Simulation summary

amorphous SiO2 with 4.1 OH/nm², band of the O-H stretch of hydrogen-bonded OH bonded to Si (one mode per cell) at the reacting site after the step O-H* + O-HfI3* → (O)2HfI2* + HI (earlier: HfI4 binds at O-H and loses I as HI), cell area 1.5 nm²
functional: r2SCAN+rVV10
remark: such values missed their lab check in r2SCAN+rVV10; one small patch, and a learned potential made the glass; the product may have lower forms; rough for a hydrogen-bonded group
anharmonic wavenumber estimated from a Morse potential: 3338 1/cm